formula  space group  system  theory  remark  computed bandgap energy [eV]  experimental value
(10-11)-oriented Y<sub>2</sub>La<sub>3</sub> surface  R-3m, #166  9.3 Å thick  DFT-PBEsol  -  0.00  -
ScPd6Ge2  P-62m  -  hybrid DFT (HSE06)  -  0.00  -
Ga<sub>5</sub>InTeSe<sub>5</sub>  Cm, #8  -  rMS-RPBEl  -  0.98  -
(001)-oriented Rh<sub>2</sub>AsSb surface  P2<sub>1</sub>/c, #14  8.7 Å thick  hybrid DFT (HSE06)  -  0.00  -
Sn<sub>2</sub>Se<sub>3</sub>Te  Pm, #6  -  optB88-vdW  -  0.00  -
(11-20)-oriented Ga<sub>4</sub>CuIr<sub>2</sub>Sr surface  R-3m, #166  10.6 Å thick  hybrid DFT (HSE06)  -  0.00  -
Ti5Zn4Al  P4/mmm  (110) surface, 7.9 Å film  DFT (r2SCAN)  -  0.00  -
Zn<sub>2</sub>Sr<sub>3</sub>Ba  P4mm, #99  -  hybrid DFT (HSE06)  -  0.00  -
CuTiZr  -  thin film exposing the (110) face, thickness ~9 Å, Li replacing the outermost Cu atoms  HISS  -  0.00  -
silver aluminium oxide  P6<sub>3</sub>/mmc, #194  -  HISS  -  3.66  AgAlO2 (β, cristobalite type): band gap 2.83 eV
(010)-oriented ZnZr<sub>2</sub>Si surface  Amm2, #38  3.8 Å thick  hybrid DFT (HSE06)  -  0.00  -
(11-20)-oriented NiPt<sub>2</sub>Ti<sub>3</sub>Si<sub>3</sub> surface  P3m1, #156  8.1 Å thick  hybrid DFT (HSE06)  -  0.41  -
Ga<sub>4</sub>P<sub>2</sub>AsSb  Cm, #8  -  hybrid DFT (HSE06)  -  0.29  -
Ta2MoGe2Si4  C2  (001) surface, 19.8 Å film  hybrid DFT (HSE06)  -  0.00  -
MoZrO<sub>5</sub>  C2/c, #15  -  r²SCAN+D3(BJ)  -  2.51  -
CaLa5  P4/mmm  -  DFT (r2SCAN)  -  0.00  -
(100)-oriented Cu<sub>2</sub>NiMn surface  I-4m2, #119  7.2 Å thick  hybrid DFT (HSE06)  -  0.00  -
(110)-oriented RuTa<sub>8</sub> surface  I4/mmm, #139  20.7 Å thick  hybrid DFT (HSE06)  -  0.00  -
CdSiAsP  I2<sub>1</sub>2<sub>1</sub>2<sub>1</sub>, #24  -  hybrid DFT (HSE06)  -  1.86  -
ScLaAs<sub>2</sub>Te<sub>2</sub>  Pmn2<sub>1</sub>, #31  -  CAM-B3LYP  -  2.80  -
Mo<sub>3</sub>Nb<sub>2</sub>Ti  P4/mmm, #123  -  hybrid DFT (HSE06)  -  0.00  -
SnGeSe<sub>4</sub>  C2/c, #15  -  N12  -  0.29  -
(100)-oriented AgRbI<sub>2</sub> surface  I-4m2, #119  6.7 Å thick  DFT-PBEsol  doubtful: the cell's symmetry or starting geometry may have kept it from a lower structure  2.13  -
(11-20)-oriented YSr<sub>2</sub>SbO<sub>6</sub> surface  R-3, #148  11.7 Å thick  HISS  -  4.81  -